LaAu$_4$Ga$_3$ (P4/mmm, #123) by TM (remark: doubtful: the cell isn't fully relaxed) => computed E$_g$ 0.00 eV
W$_4$TeS$_7$ (R3m, #160) by GLLB-SC => computed E$_g$ 1.65 eV
Ti$_2$NbMoS$_8$ (Pmm2, #25) by mBEEF => computed E$_g$ 0.00 eV
Sc$_2$S$_2$Se (R$\bar{3}$m, #166) by HSE06+D3(BJ) => computed E$_g$ 2.68 eV
WInO$_4$ (P$\bar{3}$m1, #164), -3% (10$\bar{1}$0) biaxial strain by HSE06 => computed E$_g$ 4.65 eV
Heusler TiCo$_2$Al by TM => computed E$_g$ 0.00 eV
Cu5Zn4In (P4/mmm) by HSE06 => computed E$_g$ 0.00 eV
CTe$_2$ (Pbcn, #60) by DD-r²SCANH => computed E$_g$ 1.93 eV
MgHg$_7$Te$_8$ (I$\bar{4}$2m, #121), fixed MgCd$_7$Te$_8$ cell by PBEsol => computed E$_g$ 0.00 eV
Cr3Si-type Mo$_3$Si, -3% (001) biaxial strain by rMS-RPBEl => computed E$_g$ 0.00 eV [experiment: unstrained Mo3Si (Pm-3n): band gap 0 eV (a metal, no gap)]
K$_2$LiAg$_3$V$_2$O$_8$ (P$\bar{4}$, #81), +2% biaxial strain parallel to (001), zero out-of-plane strain by PBEsol => computed E$_g$ 1.56 eV
Al$_3$AsS$_3$ (Cm, #8) by GW (G0W0 from r²SCAN) => computed E$_g$ 2.85 eV